gas-phase dissociative ionization e⁻ + HfMeCl → HfMe⁺ + Cl + 2 e⁻ | r2SCAN-D4//ωB97X-D3(BJ) (remark: not checked against measurements) | Eth (thermochemical, 0 K) 11.62 eV
CH3C(O)NC* + O* → CH2C(O)NC* + OH* on Ni(111) | optB88-vdW//rev-vdW-DF2 (remark: not checked against measurements) | ΔE of reaction with adsorbates at infinite separation 1.00 eV
Hf–N hydrolysis step in wet etching of surface-oxidized hafnium nitride by aqueous acid (H3O⁺ on the Hf(OH)3-NH2 cluster), hydrolysis reaction, 3 additional explicit waters, etchant concentration 1 mol/L | ωB97M-V/C-PCM//B3LYP-D4 (remark: this method missed its lab check; the metal has fewer neighbors than in many solids, so may react far more easily than its film; the metal may hold too few waters; ωB97M-V's barriers on metals are below measured ones) | overall free-energy barrier ΔG‡ (25 °C, largest climb from the reactants or any earlier minimum) 69.6 kJ/mol | log10 k (Eyring, per bond, k in s⁻¹, 25 °C, 1 M etchant) 0.6
adlayer of RuCp on Ru/Si-terminated CsCl-type RuSi(110), supercell area of 0.97 nm² | optB88-vdW//rev-vdW-DF2 (remark: not checked against measurements) | ΔEf per adsorbate at 1.0 nm^-2 vs. Ru(s), CH4(g), H2(g), mean 5.32 eV | ΔEf per adsorbate at 3.1 nm^-2 vs. Ru(s), CH4(g), H2(g), mean 5.29 eV | ΔEf per adsorbate at 4.1 nm^-2 vs. Ru(s), CH4(g), H2(g), mean 5.57 eV
Al2O3 on Si(001) with an interfacial SiO2 layer, Al atom (bonded to 5 O at 1.72 to 2.00 Å; 0.9 Å into the amorphous SiO2 from the SiO2/Al2O3 interface nearest the channel's upper face) in a stack | HSE06 ΔSCF (remark: atoms' shifts narrowly missed their lab check; one small model of the interface; the frozen core made Al's shifts 12% off in test molecules; includes this model's interface dipole) | aluminum 2p binding energy minus its average over the interior of the amorphous Al2O3 layer 1.02 eV
SiC (F-43m), antiphase boundary on (110), after sliding sideways from the ideal structure, under 3% tensile strain along the plane's normal, counting the work against that constant stress | LDA on r2SCAN geometries (remark: not checked against measurements) | planar fault energy 1942 mJ/m²
Cl⁺ fragment ion production via e⁻ + GeCl3 → GeCl2 + Cl⁺ + 2e⁻ in the gas phase | CCSD(T)//ωB97X-D3(BJ) (remark: not checked against measurements) | Eth (thermochemical, 0 K) 14.78 eV
LiSnS2 (R-3m), r2SCAN structure | LAK + Boltzmann transport with a constant relaxation time (remark: the same calculation in r2SCAN missed its lab check on Hall coefficients for a constant mean free path; the lattice has imaginary phonons at 295 K in one or more functionals; the mean Hall coefficient's sign depends on the scattering that is assumed) | ordinary Hall effect (OHE) coefficient in a weak a-axis magnetic field at 295 K (negative for electrons) 1.21 ×10⁻¹⁰ m³/C | ordinary weak-field Hall coefficient at 295 K with the field along the c axis (negative for electron-like carriers) -3.25 ×10⁻¹⁰ m³/C | ordinary ⟨RH⟩ (295 K, B → 0, orientation average) -0.276 ×10⁻¹⁰ m³/C
H interstitial in an amorphous In-Ga mixed oxide (In:Ga = 2:1 by moles of metal), sample #2 (180 atoms), Fermi level at the CBM, relative to ½H2 | HSE06 (relaxed in HSE06) (remark: a learned potential made the glass; the activation energy is too high, to judge by measurements) | sum of the lowest formation energy and the long-range migration barrier, charge +1 0.16 eV
Σ83 (119)[1-10] symmetric tilt grain boundary in rock-salt MgO | hybrid DFT (HSE06) (remark: from thin grains and few k-points, so it can be tenths of an eV off; the two grains' band edges are offset, which narrows the gap) | calculated band gap 3.82 eV | highest occupied level relative to the bulk VBM 0.45 eV | lowest unoccupied level measured from the bulk CBM -1.32 eV
a-In-Ga-Zn-O (In:Ga:Zn = 1:4:1) containing an H_i defect, 174-atom cell, configuration 7 | HSE06 (relaxed in HSE06) + transition-state theory with r2SCAN prefactors (remark: a learned potential made the glass; the activation energy is too high, to judge by measurements) | defect diffusivity at 100 °C in charge state +1, as log10(D in cm²/s) -18.7 | defect diffusivity at 200 °C in charge state +1, as log10(D in cm²/s) -15.2 | defect diffusivity at 300 °C in charge state +1, as log10(D in cm²/s) -12.9 | defect diffusivity at 400 °C in charge state +1, as log10(D in cm²/s) -11.3
clean Mo(110), Co atom (in C6H5CoO; bonded to 6 C, and to 2 Mo of the surface) of the adsorbed product of the step CoCp(CO)2 → Co(C5H5)(CO)* + CO*, coverage = 0.89/nm2 | r2SCAN on r2SCAN+rVV10 geometries (remark: the product may have lower forms) | ground-state QTAIM charge of Co 0.17 e | Bader atomic charge q(Co) in the core-hole final state, hole charge counted 0.12 e | adsorbate Bader electron gain in the core-hole state (overstates charge transfer) 0.98
an O vacancy with added F near the interface of amorphous HfO2 on amorphous In3GaZn2O8, 1.2 Å into the amorphous In3GaZn2O8 from interface 1 | hybrid DFT (HSE06) (remark: one site in one model; shallow levels aren't counted) | thermodynamically stable charge state for all Fermi levels in the gap of amorphous In3GaZn2O8 1 e
amorphous Al2O3 with 7.2×10¹⁴ OH/cm², reaction [C6H5N]H* + AlMe2(OiPr) → [C6H5N]AlMe(OiPr)* + CH4 (AlMe2(OiPr) = isopropoxodimethylaluminium) at a full inhibitor layer of aniline (bound by aniline + OH* → C6H6N* + H2O; 4.5 per nm²), less one molecule per cell,, surface cell area 1.11 nm² | rev-vdW-DF2//r2SCAN+rVV10 (remark: not checked against measurements; one patch of a glass that a learned potential made; the slab has a lower form) | energy of the transition state with respect to the separated reactants 0.12 eV | activation barrier from the adsorbed state 0.94 eV | reaction energy before product desorption, relative to the separated reactants -1.11 eV | ΔE, separated reactants → separated products -1.18 eV
rupture of the Si–N linkage upon OH⁻ attack on Si(NHSiH3)(OH)2–NHSiH3 (a molecular model of silicon nitride) in aqueous media, 1 M etchant, 3 more waters treated explicitly, associative channel | ωB97M-V/C-PCM//B3LYP-D4 (remark: this method missed its lab check) | Gibbs free energy change from the separated reactants to the product complex at 25 °C -34.2 kJ/mol
gaseous FeCl2(CO)2, name: dicarbonyldichloroiron | ωB97M-V//ωB97X-D3(BJ) | electronic energy difference (triplet minus quintet) 0.56 eV
the gas-phase dissociation SnH3(NH2)⁺ → SnH3 + NH2⁺ | ωB97M-V//ωB97X-D3(BJ) (remark: not checked against measurements) | energy of dissociation at 0 K 5.47 eV
rhombohedral antimony tritelluride, W_Sb, atoms exchanged with reservoirs of the pure elements | hybrid DFT (HSE06) (remark: an unsure finite-size correction; a hybrid suits this metal reservoir poorly; not checked against measurements) | formation energy for EF in the middle of the band gap 1.20 eV | defect charge state q (EF at midgap) 0.00 e | formation energy (charge 0, Fermi level at VBM) 1.20 eV
Pca2₁ ZrO2 with Lu on 12.5% and Nb on 12.5% of the cation sites, zero stress, single Zr24Lu4Nb4O64 SQS, homogeneous polarization switching via the tetragonal phase | r2SCAN+rVV10 | transition-state cell volume normalised by the number of cation sites 34.07 Å^3 | calculated bandgap energy (at the transition state) 3.55 eV
CHCHC on the Al-terminated (110) surface of Al3Ti | optB88-vdW//rev-vdW-DF2 (remark: the same calculation in rev-vdW-DF2 missed its lab check) | ΔEf [CH4(g)/H2(g) reference] 3.55 eV
a-InGaZnO4 at a low density of 5.53 g/cm³, In atom (neighbours O at 2.02, 2.03, 2.05, 2.21 and 2.44 Å; nearest metal Ga at 3.14 Å; 4.86 Å from the defect) at an O vacancy (charge +1; the missing O was bonded to 2 In and 2 Ga; nearest metals Ga at 1.9 Å, In at 2.1 Å, Ga at 2.5 Å, In at 2.6 Å and Ga at 3.4 Å) | LAK on r2SCAN geometries (remark: not checked against measurements; a learned potential made the glass; the isotropic part lacks core polarization; this form is never the stable one in HSE06) | isotropic part of the ¹¹⁵In hyperfine tensor 121 MHz | A_min(¹¹⁵In) (hyperfine principal value of smallest magnitude) 117 MHz | second-strongest principal hyperfine coupling to the indium-115 nucleus 117 MHz | largest-magnitude principal value of the ¹¹⁵In hyperfine tensor 127 MHz
a-InGaZnO (In:Ga:Zn = 2:2:1), O atom (bonded to 2 In and 1 Ga at 1.80 to 2.12 Å) (the lower in coupling of 2 such), quenched, defect-free, sample ID 2 | HSE06 on r2SCAN geometries (remark: such values missed their lab check; a learned potential made the glass) | ¹⁷O quadrupole coupling C_Q (eQV_zz/h) -3.80 MHz
electron-attachment-induced cleavage of vapor-phase HfCl(NH2) into neutral Hf(NH2) and the atomic chlorine anion | B2GP-PLYP-D3(BJ)//ωB97X-D3(BJ) (remark: not checked against measurements; the spin-orbit correction may lower a closed shell slightly too much) | Eth (thermochemical, 0 K) 1.75 eV
gas-phase DI process e⁻ + AlH(OH) → 2e⁻ + AlH⁺ + OH | PBE0-D3(BJ)//ωB97X-D3(BJ) (remark: not checked against measurements) | Eth (thermochemical, 0 K) 12.16 eV